Relaxed structures from a DFT study of the aqueous half-reaction [Cu(HO2)(H2O)5]²⁺ + e⁻ ⇌ [Cu(HO2)(H2O)4]⁺ + H2O; ligand, in any protonation state: peroxide

They can include metastable forms and fragments. Learned potentials proposed many of the starting structures.

A dissolved species (1 Cu, 11 H and 7 O atoms, charge +2, singlet), relaxed in B3LYP-D4 in a continuum of water:
19
pbc="F F F"
Cu 0.096 -0.127 -0.049
O -0.993 -1.415 0.699
O -2.2 -0.991 1.041
O 1.337 1.132 -0.939
O -1.445 1.564 -0.128
O 1.766 -1.676 0.106
O -0.412 -0.86 -1.849
O 0.595 0.51 1.783
H -2.134 -0.69 1.978
H 1.321 2.02 -0.537
H 2.258 0.825 -0.856
H -2.291 1.285 -0.513
H -1.168 2.326 -0.661
H 1.996 -2.065 -0.753
H 2.603 -1.323 0.45
H -0.601 -0.148 -2.488
H -1.224 -1.397 -1.803
H 0.498 -0.194 2.449
H -0.003 1.224 2.07

A dissolved species (1 Cu, 9 H and 6 O atoms, charge +2, singlet), relaxed in B3LYP-D4 in a continuum of water:
16
pbc="F F F"
Cu 0.166 -0.299 0.411
O 1.981 -0.171 0.035
O 2.353 0.932 -0.581
O 0.334 -2.155 -0.225
O -0.462 0.687 -1.451
O -1.69 -0.674 0.972
O 0.302 1.19 1.689
H 2.32 0.739 -1.548
H 0.916 -2.236 -1.003
H -0.523 -2.541 -0.484
H -1.011 1.477 -1.319
H -0.98 0.118 -2.043
H -1.885 -0.395 1.886
H -2.341 -0.214 0.41
H 1.031 1.816 1.525
H -0.512 1.726 1.725

A dissolved species (1 Cu, 11 H and 7 O atoms, charge +2, singlet), relaxed in B3LYP-D4 in a continuum of water:
19
pbc="F F F"
Cu 0.125 -0.158 0.066
O -0.879 -1.47 0.888
O -2.186 -1.279 0.852
O 1.34 1.17 -0.742
O -1.525 1.416 -0.021
O 1.859 -1.625 0.203
O -0.381 -0.929 -1.726
O 0.621 0.506 1.908
H -2.422 -0.794 1.678
H 2.05 0.747 -1.257
H 0.883 1.77 -1.359
H -1.989 1.431 -0.874
H -1.214 2.327 0.107
H 2.116 -1.989 -0.659
H 2.671 -1.232 0.56
H -0.408 -0.245 -2.42
H -1.263 -1.344 -1.734
H -0.018 0.218 2.585
H 0.621 1.48 1.945

A dissolved species (1 Cu, 11 H and 7 O atoms, charge +2, singlet), relaxed in B3LYP-D4 in a continuum of water:
19
pbc="F F F"
Cu -0.097 -0.084 -0.029
O -1.587 0.9 0.411
O -1.354 1.911 1.227
O 1.408 -1.188 -0.648
O -1.151 -1.949 0.423
O 0.563 -0.073 1.956
O 0.98 1.765 -0.449
O -0.819 -0.064 -2.01
H -1.095 2.675 0.657
H 2.258 -0.714 -0.608
H 1.524 -1.988 -0.104
H -1.792 -1.828 1.143
H -1.681 -2.245 -0.336
H 1.28 -0.715 2.102
H 0.942 0.791 2.197
H 1.844 1.808 -0.006
H 1.175 1.869 -1.396
H -0.61 -0.892 -2.475
H -1.787 0.021 -2.056

A dissolved species (1 Cu, 9 H and 6 O atoms, charge +2, triplet), relaxed in B3LYP-D4 in a continuum of water:
16
pbc="F F F"
Cu -0.161 0.564 0.096
O 2.34 0.063 -1.227
O 1.607 1.057 -0.817
O 0.779 0.705 1.839
O -1.096 0.804 -1.635
O -1.914 0.375 1.013
O 0.595 -1.562 -0.405
H 1.806 -0.792 -0.983
H 0.399 0.186 2.569
H 1.726 0.482 1.817
H -0.579 1.244 -2.333
H -1.943 1.283 -1.583
H -2.591 -0.105 0.503
H -1.889 -0.049 1.889
H 0.818 -2.17 0.321
H 0.104 -2.085 -1.063

A dissolved species (1 Cu, 11 H and 7 O atoms, charge +2, triplet), relaxed in B3LYP-D4 in a continuum of water:
19
pbc="F F F"
Cu -0.041 0.161 -0.035
O 2.695 -1.525 1.273
O 1.42 -1.658 0.994
O 1.577 1.34 -0.123
O -1.364 1.77 -0.872
O -1.517 -1.181 0.147
O -0.33 0.791 1.859
O 0.498 -0.616 -1.816
H 1.154 -2.58 1.216
H 2.308 0.965 -0.645
H 1.953 1.553 0.749
H -0.917 2.391 -1.47
H -2.136 1.455 -1.369
H -2.256 -0.884 0.707
H -1.915 -1.45 -0.699
H -1.131 1.333 1.965
H -0.417 0.065 2.502
H -0.083 -0.34 -2.546
H 0.502 -1.589 -1.837

A dissolved species (1 Cu, 11 H and 7 O atoms, charge +2, triplet), relaxed in B3LYP-D4 in a continuum of water:
19
pbc="F F F"
Cu 0.091 -0.059 0.075
O 0.893 1.45 -2.993
O -0.094 1.02 -2.243
O 0.194 -1.044 2.087
O 2.046 0.36 -0.004
O -0.218 1.807 0.779
O 0.485 -1.785 -0.894
O -1.875 -0.34 -0.174
H -0.929 1.12 -2.755
H -0.646 -1.057 2.574
H 0.834 -0.65 2.701
H 2.627 -0.416 0.067
H 2.344 0.985 0.68
H -0.686 1.828 1.632
H -0.745 2.36 0.176
H 0.307 -2.575 -0.354
H -0.038 -1.9 -1.707
H -2.431 0.165 0.445
H -2.158 -1.268 -0.091

A dissolved species (1 Cu, 11 H and 7 O atoms, charge +2, triplet), relaxed in B3LYP-D4 in a continuum of water:
19
pbc="F F F"
Cu 0.125 0.011 0.028
O -2.443 0.877 2.244
O -2.139 0.118 1.218
O 0.782 1.295 1.417
O -0.835 -1.264 -1.18
O 2.094 -0.134 -1.04
O -0.534 1.591 -1.039
O 0.583 -1.49 1.294
H -2.932 -0.421 0.993
H 1.518 0.954 1.955
H 1.08 2.149 1.061
H -0.423 -2.144 -1.231
H -0.921 -0.955 -2.099
H 2.619 0.682 -1.018
H 2.021 -0.359 -1.981
H -1.497 1.588 -1.178
H -0.141 1.646 -1.927
H 1.229 -2.12 0.929
H -0.187 -2.025 1.554
